DFT results

1. amorphous InGaZnO₄ with 7.7 oxygen atoms per nm² of its clean surface exchanged for chlorine at 2 Cl per O, removal of one surface atom as ZnCl2(g), 1.16 nm^2 surface supercell: RPBE//r2SCAN+rVV10 (remark: not checked against measurements; a rebuilt layer, which a real surface needn't reach; an upper bound; one patch of a glass that a learned potential made) energy of removal at the most favourable site found, using surface ligands where any are needed 0.97 eV
2. substitutional Ga at the Ti site 5.1 Å below the Si/Ti-terminated TiSi(210) surface, lattice parameters b < c < a: rev-vdW-DF2 (remark: this method missed its lab check on pure metals) formation energy of substitutional Ga at the Ti site relative to GaH₃(g) − 3/2 H₂(g) and Ti(s) 2.06 eV
3. tetragonal germanium dioxide, antimony-aluminum pair (SbGe–AlGe), charge 0, atom: Al with 6 O at 1.85 to 1.92 Å, part of the defect: r2SCAN ΔSCF (remark: such values missed their lab check, which had only other elements) Al 2p core-level binding energy shift relative to substitutional Al on the Ge site in charge state -1 0.39 eV, initial-state component of the Al 2p XPS chemical shift, referenced to aluminum substituting for germanium in the -1 charge state 0.39 eV, final-state contribution to the Al 2p core-level shift relative to Al on the Ge site in charge state -1 0.00 eV
4. wurtzite aluminum nitride (P6₃mc), lithium-hafnium pair (LiAl–HfAl), charge +1, spin 1, about Cs symmetry, nucleus: Hf with 5 N at 1.99 to 2.82 Å, part of the defect, 4.43 Å from the atom with the most spin: HSE (remark: the isotropic part lacks core polarization) smallest-magnitude principal value of the ¹⁷⁷Hf hyperfine tensor -0.46 MHz, hafnium-177 hyperfine interaction tensor eigenvalue with the middle absolute value -0.61 MHz, largest-magnitude principal value of the ¹⁷⁷Hf hyperfine tensor 0.94 MHz
5. single magnesium adatom at the B-type step edge, with its triangular microfacet, on zinc (0001): transition-state theory on RPBE with r2SCAN+rVV10's prefactor (remark: the same calculation in r2SCAN+rVV10 missed its lab check on barriers) per-path rate constant for hopping along the foot of the step at 25 °C 3.8e+09 s⁻¹, per-path rate constant for hopping along the foot of the step at 100 °C 1.5e+10 s⁻¹, per-path rate constant for hopping along the foot of the step at 250 °C 6.9e+10 s⁻¹
6. surface reaction HCOOH_ads → COOH_ads + H_ads on single-crystal Pt(111): r2SCAN+rVV10//rev-vdW-DF2 (remark: not checked against measurements) Δ_rE for separately adsorbed species -0.68 eV
7. an N dangling bond (backed by two Si) with added H near the interface of Si3N4 on the polar faces of GaN, 2.5 Å into the amorphous Si3N4 from interface 2, the N face, (000-1), of GaN against Si3N4: HISS (remark: one site in one model; a lower structure may be missing; not checked against measurements) ΔE(passivation) with H₂ molecules as the source or sink of atoms, for ε_F at midgap in GaN (negative values exothermic) -1.83 eV
8. As-on-In defect near the interface of HfO₂ on an In-terminated InAs(001) substrate, 0.1 Å into the amorphous HfO2 from interface 2, the lower cation-terminated (001) face of InAs against HfO2, at a site bonded to 2 As + 3 O: HISS (remark: one site in one model; shallow levels aren't counted; includes a wider rearrangement of the stack) defect charge q stable over the whole InAs bandgap 0.00 e
9. fluorinated wurtzite ZnO(10-10), with 11.9 F per nm², Cl atom (bonded to Hf; Cl-Hf 2.33 Å) of intact adsorbed HfCl4, coverage 0.75 per nm²: r2SCAN ΔSCF on r2SCAN+rVV10 geometries (remark: its lab check passed, but had no case like this; the surface is metastable, as it has a lower form; at best metastable, as a reacted form is lower; a bond of the surface opens) BE(Cl 2p3/2) relative to E_vac of the surface prior to adsorption (single-line experimental calibration) 204.97 eV
10. cubic Zn₃MgSe₄ (P-43m), erbium at the magnesium position (ErMg), atomically ordered alloy: DD-RSH-CAM (remark: this method missed its lab check) highest thermodynamically stable charge state 1 e, lowest stable charge state 0.00 e
11. substitutional Ru at the Mo site 4.6 Å below the Mo/Si-terminated (110) surface of tetragonal MoSi₂: BEEF-vdW on rescaled rev-vdW-DF2 geometries (remark: the same calculation in rev-vdW-DF2 missed its lab check on pure metals) E_f(Ru_Mo) with respect to solid Ru and Mo 0.37 eV
12. rearranged form of amorphous Al2O3 with OH, then modified (added HCl: 0.9 per nm²), recoil ejection of AlCl from the surface, kick along the outward normal to the group fragment of 1 Al and 1 Cl as a whole, which has 4 Al-O bonds to the surface and whose Al lies 2.50 Å below the highest atom, 1.11 nm² cell at 0 K, one trajectory after a recoil of 20.39 eV: r2SCAN molecular dynamics (remark: a learned potential made the glass) magnetic moment within the fragment of 1 Al and 1 Cl's atomic spheres (at 6.83 fs) 0.00 μB, magnetic moment within the fragment of 1 Al and 1 Cl's atomic spheres (at 13.87 fs) 0.00 μB, magnetic moment within the fragment of 1 Al and 1 Cl's atomic spheres (at 21.32 fs) 0.00 μB, magnetic moment within the fragment of 1 Al and 1 Cl's atomic spheres (at 30.93 fs) 0.00 μB, magnetic moment within the fragment of 1 Al and 1 Cl's atomic spheres (at 41.42 fs) 0.51 μB, magnetic moment within the fragment of 1 Al and 1 Cl's atomic spheres (at 53.42 fs) 0.48 μB
13. Zn-site-doped ZnO (P63mc, [Ge]/([Ge]+[Zn]) = 6.25%, N_Ge = 2.6×10²¹ cm⁻³), periodic array of neutral dopants, undoped r2SCAN lattice, site symmetry m, no SOC: TASK on r2SCAN geometries (remark: not checked against measurements) shift on doping of the fourth-lowest level into which the valence band edge splits 0.389 eV, spectral weight of the fourth-lowest level into which the valence band edge splits 8 %
14. In-Zn-O in the amorphous phase (In:Zn at. ratio 2:1), O atom (bonded to 3 In and 1 Zn; 2.63 Å from the defect) at an O vacancy holding one H (charge +1; as H on metal; the missing O was bonded to 4 In and 1 Zn; nearest metals Zn at 2.1 Å, In at 2.3 Å, In at 2.3 Å, In at 2.5 Å and In at 2.7 Å): HSE06 on r2SCAN geometries (remark: such values missed their lab check; a learned potential made the glass; the sign means little, as η is near 1) NQCC C_Q for ¹⁷O 1.19 MHz
15. solid Ir(C10H16)(C5Me5) (C10H16 has SMILES CC1=C(C)C(C)C(C)=C1C), molecular crystal, space group Pbca, 8 formula units per primitive cell, hypothetical packing copied from the Rh analogue: r2SCAN+rVV10//rev-vdW-DF2 (remark: the same calculation in rev-vdW-DF2 missed its lab check on differences between like compounds) ΔE_sub (static, no vibrations) 110.2 kJ/mol, enthalpy of sublimation at 298 K, estimated as the static sublimation energy minus 2RT 105.3 kJ/mol
16. HfO₂-on-silicon system with (001) substrate orientation, Si atom (bonded to 1 B at 2.04 Å and 3 Si at 2.35 to 2.37 Å; bonded to the added B; 1.8 Å into the Si from the interface) at a Si dangling bond (backed by two Si and one O) with B in place of the Si (charge 0; 1.1 Å into the Si from the interface) in a stack: r2SCAN ΔSCF on HSE06 geometries (remark: atoms' shifts narrowly missed their lab check; one small model of the interface; the frozen core made Si's shifts 12% too large in test molecules) Si 2p CLS vs. the same atom with the defect absent -0.02 eV
17. α-cristobalite SiO₂(101) surface with a single-silanol density of 4.9 nm⁻², reaction O-Fe(iPr-amd)* + H2O → O-Fe(OH)* + HiPr-amd (co-reactant's ligand exchange; following O-H* + Fe(iPr-amd)2 → O-Fe(iPr-amd)* + HiPr-amd; the grafted Fe is bonded to one O and one OH of the surface; iPr-amd = N,N'-diisopropylacetamidinato), periodic surface cell, 1.63 nm²: r2SCAN+rVV10 new Fe-O bond length in the product 1.79 angstrom
18. o-hafnium oxide (Pca2₁), fluorine-aluminum pair (FO–AlHf), charge -1, spin 1/2, on the O site with 3 Hf at a mean 2.10 Å, about C1 symmetry, nucleus: Al with 5 O at 1.89 to 2.00 Å and 1 F at 1.94 Å, part of the defect, 3.94 Å from the atom with the most spin: PBEsol on HSE06 geometries (remark: this charge is never the stable one; the electron may be partly the host's own) ²⁷Al quadrupolar coupling constant 4.24 MHz, spin density integrated over the atom's Voronoi cell 0.002 electrons
19. the reaction HF* → F* + H* on Si-terminated MnP-type RhSi(011) (axes b < a < c) precovered with 17.7 F per nm², 1.58 nm² cell: RPBE//rev-vdW-DF2 (remark: the layer has a lower arrangement that the search missed; the surface itself rearranges; the layer rearranges into a lower form than its reference; may include a further rebuilding of the surface; only an estimate, as no saddle converged; a reactant or product has no intact minimum) E_TS − E(gas-phase reactant) 1.55 eV
20. amorphous Hf₂Si₂O₅N₂ network, reaction Hf-O + NH3 → Hf-NH2 + H-O of one molecule with one Hf-O bond, single representative site, Hf-O length 2.33 Å, attacked Hf coordination 5 O + 2 N, leaving O coordination 1 Si + 2 Hf, angles at O of 87 and 108 deg to the bond: PBE0-D3(BJ) on r2SCAN+rVV10 geometries (remark: barely checked against measurements; a learned potential made the glass; other bonds change too; probably about 0.2 eV too low, to judge by coupled cluster on molecules; the search is unsure in glasses with a metal; includes the molecule's move from another atom, where it may react more easily; the attacked bond doesn't fully break) activation energy relative to the molecule's lowest-energy state next to the bond 1.48 eV
21. GeO₂-on-germanium system with (001) substrate orientation, Ge atom (bonded to 1 O at 1.80 Å and 3 Ge at 2.42 to 2.44 Å; 1.7 Å into the Ge from the interface) in a stack: HSE06 ΔSCF (remark: atoms' shifts narrowly missed their lab check; one small model of the interface) Ge 2p core-level shift with respect to the mean binding energy in the germanium interior 0.51 eV
22. fluorinated m-ZrO₂(-111), F areal density 18.0 × 10¹⁴ cm⁻², reaction Zr* + 4 F* + 4 CF3COOH(g) → Zr vacancy + Zr(CF3COO)4(g) + 4 HF(g) at a top Zr atom (originally bonded to 6 F; already out on the surface, 6.4 Å from its lattice site), rebuilt surface structure, A_cell = 1.33 nm²: RPBE//r2SCAN+rVV10 (remark: r2SCAN+rVV10 missed its lab check on which materials etch; the surface has many rebuilt forms, and lower ones may exist; the surface is metastable, as it has a lower form) overall reaction energy per atom removed 2.75 eV
23. otherwise clean Ge(001)-2×1, reaction SH* → S* + H* (decomposition of an adsorbed fragment; the group's H moves to a surface Ge atom that is bonded to its site, and its S atom bonds to a surface Ge atom that is two bonds from its site) at neighbouring atoms of two dimers in one row (Ge-SH and Ge-H), 2.56 nm² cell: RPBE//r2SCAN+rVV10 (remark: r2SCAN+rVV10 missed its lab check on barriers; a state with two lone dangling bonds may have a lower, spin-polarized form) energy barrier 1.19 eV, reverse reaction barrier 0.81 eV
24. 4H-silicon carbide, titanium-chlorine pair (TiSi–ClC), 4H polytype, charge -1, spin 1, on the quasi-cubic site of C and the quasi-cubic site of Si, about Cs symmetry, nucleus: Si with 4 C at 1.81 to 1.91 Å, 3.17 Å from the atom with the most spin, mean of 4 alike: r2SCAN on HSE06 geometries spin density integrated over the atom's Voronoi cell 0.015 electrons